- am-Al2O3 with a surface F concentration of 7.2 at./nm², surface O atom (bonded to Mo of the adsorbate; 1.6 Å above the adsorbate-free surface's top heavy atom) beside reacted MoF6 (turned into F6MoO (with O from the slab, on Al)), surface coverage 0.90 nm⁻²: r²SCAN on r²SCAN+rVV10 geometries (remark: one small patch, and a learned potential made the glass; the surface is metastable, as it has a lower form; other products may be lower) Bader charge of O (ground state) -0.61 e
- α-cristobalite SiO2(101) with 4.9 single silanols per nm², surface O atom (bonded to H and Si, and to Ti of the adsorbate; 0.1 Å above the adsorbate-free surface's top heavy atom) beside intact adsorbed Ti(OEt)4, coverage 0.61 per nm²: r²SCAN on r²SCAN+rVV10 geometries Bader charge of O (ground state) -1.49 e, Bader charge of O (with the core hole, counting its charge) -1.04 e
- InGaZnO4 (amorphous, bare surface), surface O atom (bonded to H, Zn, In and Ga; donating an H bond to O; 1.9 Å below the adsorbate-free surface's top heavy atom) beside reacted H2O (split into OH (on Ga and In) and H (on O)), surface coverage 0.86 nm⁻²: r²SCAN on r²SCAN+rVV10 geometries (remark: one small patch, and a learned potential made the glass; other products may be lower) Bader charge of O (ground state) -1.40 e, Bader charge of O (with the core hole, counting its charge) -0.90 e
- argutite (germanium(IV) oxide), Zn_Ge defect, charge state -2: r²SCAN Bader charge of O (mean over 6 atoms 2.0 Å from the defect's centre) -1.30 e, Bader charge of Ge (mean over 2 atoms 2.8 Å from the defect's centre) 2.59 e, Bader charge of O (mean over 2 atoms 3.3 Å from the defect's centre) -1.30 e, Bader charge of O (mean over 2 atoms 3.4 Å from the defect's centre) -1.30 e, Bader charge of Ge (mean over 3 atoms 3.4 Å from the defect's centre) 2.58 e
- beta-gallium sesquioxide (space group C2/m), Ti_Ga defect, charge +1, on the Ga site with 6 O at 1.94 to 2.08 Å, atom: O with 2 Ga at 1.87 to 2.03 Å and 1 Ti at 1.88 Å, 1.9 Å from the defect: r²SCAN Bader charge of O (ground state) -1.23 e, change in the Bader charge of O (from the perfect crystal) 0.07 e
- clean Mo(110) surface, O atom (bonded to C, and to 2 Mo of the surface) of intact adsorbed CF3COOH, surface coverage 0.89 nm⁻²: r²SCAN on r²SCAN+rVV10 geometries Bader charge of O (ground state) -1.16 e, Bader charge of O (with the core hole, counting its charge) -0.75 e, adsorbate's gain of Bader electrons with the core hole (which overstates the charge transfer) 0.57
- monoclinic HfO2 (space group P21/c), interstitial Ir, charge +1: r²SCAN Bader charge of O (mean over 4 atoms 2.1 Å from the defect's centre) -1.22 e, Bader charge of Hf (mean over 2 atoms 2.5 Å from the defect's centre) 2.56 e, Bader charge of O (mean over 2 atoms 2.8 Å from the defect's centre) -1.34 e, Bader charge of Hf (mean over 2 atoms 2.9 Å from the defect's centre) 2.64 e, Bader charge of O (mean over 2 atoms 3.1 Å from the defect's centre) -1.35 e, Bader charge of Hf (mean over 2 atoms 3.3 Å from the defect's centre) 2.65 e
- hydroxylated monoclinic ZrO2(-111), with 4.5 bridging OH per nm², surface O atom (bonded to H and Zr, and to C of the adsorbate; 0.7 Å above the adsorbate-free surface's top heavy atom) beside intact adsorbed acetylacetone (enol), coverage 0.75 per nm²: r²SCAN on r²SCAN+rVV10 geometries (remark: at best metastable, as a reacted form is lower; a bond of the surface opens) Bader charge of O (ground state) -1.23 e, Bader charge of O (with the core hole, counting its charge) -0.97 e